DFT results

compound & space group & system & method & remark & result \\
\hline
Ti$_{2}$RhN & No. 166 & - & GGA-PBEsol & - & lowest optical phonon at the zone centre (negative if imaginary) 111.4 cm⁻¹ \\
Nb$_{6}$WIr & No. 38 & neutral H$_{i}$, 32-site supercell & HSE12s & - & density of states within about 0.4 eV of the Fermi level 0.548 states/eV per atom \\
Ti2PtPd & Cmmm & neutral O interstitial, 32-atom cell, from the pure elements & TM & doubtful: it includes the strain energy of another functional's geometry & defect formation energy -3.2 eV \\
Zr$_{3}$AuC(110) surface & No. 63 & film thickness 12.9 Å & AM05 & doubtful: it includes the strain energy of another functional's geometry & surface energy 2.3 J/m2 \\
BaIrPtS$_{5}$O & No. 1 & - & HSE & - & theoretical band gap 0.4 eV \\
TbH2O2Cl & P21/m & (010) surface, 3.6 Å film & GGA-PBEsol & not the ground state & net moment 1.0 μB/atom \\
corundum-type Ti$_{2}$O$_{3}$(11-20) surface & No. 167 & film thickness 7.6 Å & HSE & doubtful: this k-mesh is coarse for a metal & ionization energy 4.2 eV \\
Sc$_{6}$As$_{4}$SeS & No. 5 & - & HSE & - & theoretical band gap 0.0 eV \\
Au$_{4}$In$_{3}$SnSb$_{4}$ & No. 8 & Ag$_{In}$ (next to 4 Au, 3 Sb and 3 Sn), site fraction 1/9 & r²SCAN & - & density of states within about 0.4 eV of the Fermi level 0.340 states/eV per atom \\
ZrPd2Al5 & I4/mmm & - & GGA-PBEsol & - & lowest optical phonon at the zone centre (negative if imaginary) 115.5 cm⁻¹ \\
VNiSi(100) surface & No. 62 & film thickness 8.9 Å & PET-OMat-S (machine-learned potential) & - & surface energy 2.9 J/m2 \\
BaPdInSn$_{2}$(100) surface & No. 107 & film thickness 9.7 Å & LDA & - & work function 3.5 eV \\
PbCd3S4 & Cm & - & LDA & doubtful: it includes the strain energy of another functional's geometry & energy of formation -0.6 eV/atom \\
Ba$_{2}$HfSe$_{4}$ & No. 11 & neutral Li$_{i}$, 28-atom supercell, elemental reference states & optB88-vdW & doubtful: it includes the strain energy of another functional's geometry & defect formation energy -0.2 eV \\
CoNi$_{3}$Cu$_{2}$(110) surface & No. 99 & film thickness 5.2 Å & PET-OMat-S (machine-learned potential) & - & surface energy 2.2 J/m2 \\
LaIr(10-10) surface & No. 194 & film thickness 3.8 Å & GGA-PBEsol & - & density of states within about 0.2 eV of the Fermi level 0.849 states/eV per atom \\